According to B3LYP-D4/C-PCM, the first transition state in the aqueous cleavage of the Si-O bond of Si(CH2NH2)(OH)2-OSiH3 (a cluster model of a low-k film or a silane's monolayer) by acid hydrolysis with H3O⁺ (3 further explicit waters, etchant at 1 mol/L, associative path; at this point: Si-O forms and 2 H transfers) has a Si–O_LG distance (LG: leaving group) of 1.762 Å, an absolute value of the imaginary frequency of 626 cm-1, a length of the partially formed Si-O bond of 1.810 Å and an entering group–reaction centre–leaving group angle of 177 degrees.